First-principles data

r2SCAN+rVV10 predicts that Li2PbTeO6 [C2, monoclinic] has a theoretical density of 6.15 g/cm3 and an atomization energy per atom of 4.08 eV per atom.
r2SCAN predicts that a (001)-oriented surface of Pt3Ga2Si4 [P4/mbm, tetragonal] has a surface energy of 1.27 J/m2.
r2SCAN gives LiAuAl [F-43m] a shear modulus G of 9 GPa and an E of 26 GPa.
r2SCAN+rVV10 gives Cu2HgGeTe2S2 [Fmm2, orthorhombic] a Wulff shape elongation of 1.04, a flatness of the Wulff polyhedron of 1.02, a percentage of total facet area from the dominant form in the equilibrium morphology of 33 %, a surface energy weighted by Wulff facet area fractions of 0.45 J/m2, a 5 nm particle formation energy of -0.123 eV per atom and a sphericity of the Wulff shape of 0.96.
r2SCAN+U predicts that Ba2NiNbO6 [R-3m, rhombohedral] has a bulk modulus K of 134 GPa.
r2SCAN+rVV10 predicts that BaLaHOF2 [P21/m, monoclinic] has a magnetization M of 0.00 μB/atom.
r2SCAN predicts that BaNiAs2 [Cmcm, orthorhombic] has a calculated electronic band gap of 0.00 eV.
r2SCAN+rVV10 predicts that Na2Li2Ru7Ga2Al6 [I4/mmm, tetragonal] has a ΔHf of -0.49 eV per atom.